Calculated properties

Crystal  System  Method  Remark  Result
substrate-free Hf0.5Zr0.5O2 film with a thickness of 6 cation layers, cut parallel to the (001) plane of the polar Pca21 crystal  1 F⁻ added at the positive polar surface and 1 F replacing O at the negative one per 53 Å², 1×2 in-plane supercell, polar c axis, Hf planes alternating with Zr planes  PBEsol on r²SCAN+rVV10 geometries  not checked against measurements; includes the effect of the field from its faces' net charge  excess energy normalised to surface area, averaged over both sides, taking the crystal and free HF and H2O at 0 K as zero 1.394 J/m^2; relative energy ΔE with the bulk m-phase (P21/c) and isolated HF and H2O at 0 K as reference states 439.3 meV per cation
freestanding (111)-oriented film of R3-phase HfO2 (5 cation layers thick)  indexed on a 5.1 × 5.1 × 5.1 Å cell, with 4 H2O taken up on each face per 44 Å² cell, faces named by its polarization as cut  PBEsol on r²SCAN+rVV10 geometries  not checked against measurements; the film left that phase as it relaxed, and what it became depends on the search  surface excess energy per unit area relative to the parent crystal and gaseous H2O at 0 K, averaged over both sides -0.668 J/m^2; E − E_ref (ref.: bulk monoclinic P21/c with isolated H2O at 0 K) 8.8 meV per cation
substrate-free ZrO2 film with a thickness of 6 cation layers, cut parallel to the (001) plane of the polar Pca21 crystal  c as the polar axis, biaxial strain of -1.5%, no adsorbates, positive and negative faces defined by the unrelaxed slab's polarization  LDA on r²SCAN+rVV10 geometries  not checked against measurements; the film left that phase as it relaxed, and what it became depends on the search  surface excess energy per unit area, averaged over both sides and referenced to the equally strained crystal 1.835 J/m^2; ΔE vs. unstrained bulk m-phase (P21/c) 528.4 meV per cation; ΔE_vac (P+ surface minus P− surface) 0.00 eV